Calculated properties

When ordered FrRb1.5K0.5H3 in Cm is calculated with HSE06 (remark: doubtful: it includes the strain energy of another functional's geometry), the energy of mixing from FrK2H3 and FrRb2H3 in the P-3m1 structure is 1.616 meV/atom.